First-principles data

ZnMnTeO6 (space group P312, #149) was studied in r²SCAN+U+rVV10, where its net magnetization equals 0.0 Bohr magnetons per atom.
A (101) slab of CrO2 (chromium oxide) (space group Pnma, #62) was studied in r²SCAN, where its E_ads(H) from r2SCAN equals -1.799 eV.
Within the study of a defect (r²SCAN, against HSE06's band edges), O_{i} in inverse spinel Zn2SnO4 (space group Imma, #74) is found to have a defect formation energy for a midgap Fermi level, minimized over the allowed atomic chemical potentials of 3.16 eV and a midgap interstitial formation energy E_form relative to the elemental phase of 2.06 eV.
intermetallic V5Al4 (space group I4/mmm, #139) was studied in r²SCAN, where its ΔHf equals -0.2 eV per atom.
The (111) surface of CaIn2S4 (space group Pnma) was studied in r²SCAN+rVV10, where its E_surf equals 0.8 J/m2.
Within r²SCAN, GaCrO3 (gallium chromium oxide) (space group R-3, #148) is found to have a density of 5.82 g/cc, a formation energy ΔEcp relative to the most competing phases of 19 meV/atom and a cohesive energy per atom of 5.21 eV per atom.
Sc8Ti9InB36 (scandium titanium indium boride) (space group R-3m, #166) was studied in r²SCAN, where its density equals 4.28 g/cc, its formation energy ΔEcp relative to the most competing phases equals 37 meV/atom, its cohesive energy per atom equals 6.47 eV per atom and its N(EF) equals 0.22 per eV per atom.
Ca3MoO6 (space group R-3) was studied in r²SCAN, where its density equals 3.76 g/cc, its formation energy ΔEcp relative to the most competing phases equals -4 meV/atom and its cohesive energy per atom equals 5.83 eV per atom.
The (110) surface of BaSrLaBiO6 (space group P-1) was studied in r²SCAN+rVV10, where its E_surf equals 1.1 J/m2.
Within r²SCAN, a (103) slab of Sr2RhTaO6 (strontium rhodium tantalum oxide) (space group I4/m, #87) (remark: may be polar) is found to have an E_surf of 1.6 J/m2.
Within r²SCAN, BiCo2O6 (bismuth cobalt oxide) (space group P42/mnm, #136) is found to have a ΔHf of -1.0 eV per atom.
Within r²SCAN, intermetallic LaZnAl (space group C2/m, #12) is found to have a cell volume per atom of 23 Å3/atom.
Within HSE06, LaAgO2 (space group R-3m) is found to have a calculated E_gap of 4.2 eV.
MgZnGeS4 (space group I-4, #82) was studied in HSE06, where its calculated E_gap equals 3.2 eV.
Within r²SCAN, the (110) surface of Nb3Ni2Si (space group Fd-3m) (remark: on the Ni side of (110), next to Nb, at a higher saddle than the lowest, with the bond at 1.16 Å) is found to have a TS energy for H2O bond scission calculated with the r2SCAN meta-GGA of -0.954 eV.
rock-salt MgSe was studied in r²SCANh, where its cell volume per atom equals 20 Å3/atom.
intermetallic Pt2MnAl (space group I4/mmm, #139) was studied in r²SCAN, where its shear modulus μ equals 79 GPa and its Young's modulus E equals 208 GPa.
NiHg7As8P8 (space group P1, #1) was studied in r²SCAN+rVV10, where its bulk modulus B0 equals 27 GPa.
Within r²SCAN, a (012) slab of intermetallic VFe4 (space group Fmmm, #69) is found to have an E_vac − EF of 4.0 eV.
A neutral O vacancy in LaBi3Fe4O12 (space group Pm) (O-rich) was studied in r²SCAN+U, where its energy of formation equals 3.7 eV.
Within r²SCAN+rVV10, Sr4Nb5O15 (strontium niobium oxide) (space group C2/m, #12) is found to have a net magnetization of 0.0 Bohr magnetons per atom.
Within r²SCAN, Y3MgN (yttrium magnesium nitride) (space group Pm-3m, #221) is found to have a ΔHf of -0.8 eV per atom.
Within r²SCAN, a dilute Y impurity in intermetallic TaNb2W2 (space group Cmcm, #63) is found to have an enthalpy of dissolution per Y atom of 2.18 eV, an enthalpy of solution of Y at saturation of 2.18 eV and a misfit volume of Y of 8.9 Å³.
ZnInAlTe4 (zinc indium aluminum telluride) (space group I-4, #82) was studied in r²SCAN, where its net magnetization equals 0.0 Bohr magnetons per atom.
Within r²SCAN, PdAl7W12O48 (palladium aluminum tungsten oxide) (space group P1, #1) is found to have a ΔHf of -2.5 eV per atom.
The (010) surface of Tl2Sr3O6 (space group Pbam) was studied in r²SCAN, where its ΔE_ads(CO) at a metal/metalloid cation site equals -0.34 eV.
Within r²SCAN with independent particles and HSE06's gap, where absorption reaches 1 per μm, InAlO3 (indium aluminum oxide) (space group P63/mmc, #194) (gap: HSE06, wavelength: 589, thickness: 500) (remark: by direct transitions alone, 0.34 eV above the indirect gap) is found to have an optical absorption edge taken at α = 1 μm⁻¹ of 4.40 eV.
Zn2InSbO6 (space group R3, #146) was studied in r²SCAN+rVV10, where its density equals 6.85 g/cc, its formation energy ΔEcp relative to the most competing phases equals 4 meV/atom and its cohesive energy per atom equals 4.33 eV per atom.
Ca47VSn16O16 (calcium vanadium tin oxide) (space group I4/mmm, #139) was studied in r²SCAN, where its bulk modulus B0 equals 61 GPa.
As measured, In4S5 (phase not stated) has a band gap of 0.9 eV (single crystal, 293 K, p-type, from half-maximum of long-wavelength photoresponse edge, photoconductivity spectral edge). Within HSE06, In4S5 (indium sulfide) (space group C2/m, #12) is found to have a calculated E_gap of 2.1 eV.
Within r²SCAN, a (311) slab of CaV2O6 (calcium vanadium oxide) (space group Pbcn, #60) is found to have an E_surf of 0.7 J/m2.
Ca16CoSi7O32 (space group P1, #1) was studied in r²SCAN (remark: the magnetic order is undecided), where its largest atomic magnetic moment equals 2.89 μ_B, its net magnetization equals 0.08 T and its energy by which FM order is favored over the best competing order equals 0.0 meV per magnetic atom.